formula	symmetry	method	result
rhombohedral Hf<sub>3</sub>Zn<sub>7</sub>Al<sub>2</sub>	R-3m	DFT (r2SCAN)	states at Fermi level with spin-orbit coupling 0.36 per eV per atom; cohesive energy with spin-orbit coupling 3.21 eV/atom
Ag3Bi8S13	C2/m	r2SCAN+rVV10	states at Fermi level with spin-orbit coupling 0.12 per eV per atom
Sr2Ir4SbAs3	P-4m2	DFT (r2SCAN)	states at Fermi level with spin-orbit coupling 0.43 per eV per atom
CuPdTe4	P2/m	r2SCAN+rVV10	states at Fermi level with spin-orbit coupling 0.58 per eV per atom
Ti2TaNb3	P-1	DFT (r2SCAN)	states at Fermi level with spin-orbit coupling 1.42 per eV per atom; cohesive energy with spin-orbit coupling 5.94 eV/atom
tetragonal Hf<sub>2</sub>FeCoRh<sub>2</sub>Al<sub>2</sub>	P-4m2	DFT (r2SCAN)	states at Fermi level with spin-orbit coupling 0.16 per eV per atom; cohesive energy with spin-orbit coupling 5.62 eV/atom
monoclinic BaPtBi	C2/m	r2SCAN+rVV10	states at Fermi level with spin-orbit coupling 0.60 per eV per atom
CsMnHfS3	Cmcm	DFT (r2SCAN)	states at Fermi level with spin-orbit coupling 0.21 per eV per atom
monoclinic Ba<sub>3</sub>Au<sub>3</sub>Zn<sub>8</sub>	C2/m	DFT (r2SCAN)	states at Fermi level with spin-orbit coupling 0.36 per eV per atom
hexagonal ScNbSnC	P6<sub>3</sub>mc	DFT (r2SCAN)	states at Fermi level with spin-orbit coupling 0.41 per eV per atom
NbPt2Cu	I4/mmm	DFT (r2SCAN)	states at Fermi level with spin-orbit coupling 0.39 per eV per atom; cohesive energy with spin-orbit coupling 5.70 eV/atom
In3AlTe4	Pmn21	r2SCAN+rVV10	states at Fermi level with spin-orbit coupling 0.25 per eV per atom
orthorhombic Hf<sub>4</sub>InSn	Cmmm	DFT (r2SCAN)	states at Fermi level with spin-orbit coupling 0.41 per eV per atom
orthorhombic Sr<sub>3</sub>Pt<sub>2</sub>Ga<sub>3</sub>	Cmcm	DFT (r2SCAN)	states at Fermi level with spin-orbit coupling 0.54 per eV per atom
orthorhombic MnPt<sub>3</sub>Al<sub>2</sub>	Imma	DFT (r2SCAN)	states at Fermi level with spin-orbit coupling 0.30 per eV per atom; cohesive energy with spin-orbit coupling 5.24 eV/atom
tetragonal LaPd<sub>2</sub>SnAs	P4/nmm	DFT (r2SCAN)	states at Fermi level with spin-orbit coupling 0.57 per eV per atom
rhombohedral La<sub>6</sub>CoRu<sub>2</sub>Au	R3	DFT (r2SCAN)	states at Fermi level with spin-orbit coupling 0.55 per eV per atom
cubic AcS	Fm-3m	r2SCAN+rVV10	states at Fermi level with spin-orbit coupling 0.54 per eV per atom
trigonal La<sub>14</sub>Ru<sub>3</sub>Pt<sub>6</sub>	P3m1	DFT (r2SCAN)	states at Fermi level with spin-orbit coupling 0.88 per eV per atom; cohesive energy with spin-orbit coupling 5.26 eV/atom
monoclinic Y<sub>3</sub>Ni<sub>2</sub>Sn<sub>4</sub>	C2/m	DFT (r2SCAN)	states at Fermi level with spin-orbit coupling 0.46 per eV per atom
hexagonal Sc<sub>10</sub>Ga<sub>3</sub>Te<sub>3</sub>	P-62m	DFT (r2SCAN)	states at Fermi level with spin-orbit coupling 0.57 per eV per atom
orthorhombic PuTe<sub>2</sub>Se	Cmcm	r2SCAN+rVV10	states at Fermi level with spin-orbit coupling 0.30 per eV per atom
Ca3Cu2Zn2Sb4	P-3m1	DFT (r2SCAN)	states at Fermi level with spin-orbit coupling 0.012 per eV per atom
monoclinic CuSI	C2/m	r2SCAN+rVV10	states at Fermi level with spin-orbit coupling 0.46 per eV per atom